amorphous phase of InGaZnO4 (270 K/ps quench), H atom (of a hydroxyl; nearest O at 0.974 and 2.37 Å; its O has Ga at 1.95 Å (which has 4 O), In at 2.29 Å (6 O)) at interstitial H (charge -1; as a hydroxyl; nearest metals Ga at 2.4 Å, In at 2.5 Å, Zn at 2.6 Å, In at 2.7 Å and Zn at 2.7 Å) by HSE06 on r2SCAN geometries (remark: such values missed their lab check, which had only other elements; a learned potential made the glass; it may ionize in a larger cell; metals trap two of the electrons, and in HSE06 such forms are almost never as stable as charge +1; includes a lasting rearrangement of the glass) -> quadrupolar coupling C_Q(²H) 0.275 MHz, quadrupolar asymmetry parameter η_Q 0.06